Simulation summary

Formula; Space group; System; Method; Result
GaRuSr2; R3m, No. 160; at 1.5 GPa; hybrid DFT (HSE06); "density of states within about 0.2 eV of the Fermi level 0.655 states/eV per atom; mean Fermi velocity 4.592 10⁵ m/s"
Zn3Pt2Rh; P4/mmm, No. 123; -; hybrid DFT (HSE06); density of states within about 0.2 eV of the Fermi level 0.145 states/eV per atom
PtMgP; P-6m2, No. 187; on the lattice of MgNiP; DFT (LDA); "density of states within about 0.2 eV of the Fermi level 0.282 states/eV per atom; mean Fermi velocity 9.885 10⁵ m/s"
Si2Ge3C; Imm2, No. 44; -; TPSS; density of states within about 0.2 eV of the Fermi level 0.039 states/eV per atom
MoW2SiC4; P3m1, No. 156; -; DFT (r2SCAN); density of states within about 0.2 eV of the Fermi level 0.465 states/eV per atom
MgGePAs; R3m, No. 160; -; r²SCAN+SOC; density of states within about 0.2 eV of the Fermi level 0.082 states/eV per atom
RuRh2Pt; I-4m2; +0.5% uniaxial strain along [001]; hybrid DFT (HSE06); "density of states within about 0.2 eV of the Fermi level 0.882 states/eV per atom; mean Fermi velocity 5.827 10⁵ m/s; energy relative to the unstrained cell 0.356 meV/atom; uniaxial stress, positive in tension 1.610 GPa"
PdPt2Si; Fmmm, No. 69; on the lattice of Pt2PdAl; BLYP; density of states within about 0.2 eV of the Fermi level 0.250 states/eV per atom
AlZnMg; F-43m, No. 216; -; r²SCAN+rVV10; "density of states within about 0.2 eV of the Fermi level 0.330 states/eV per atom; mean Fermi velocity 10.46 10⁵ m/s"
Rh2La2Sb; Immm, No. 71; -; OFR2; density of states within about 0.2 eV of the Fermi level 0.503 states/eV per atom
Rh2LiGe; Fm-3m, No. 225; on the lattice of LiCu2Ge; hybrid DFT (HSE06); "density of states within about 0.2 eV of the Fermi level 0.207 states/eV per atom; mean Fermi velocity 10.50 10⁵ m/s"
Au3PdTa2; P4mm, No. 99; -; r²SCAN+SOC; density of states within about 0.2 eV of the Fermi level 0.573 states/eV per atom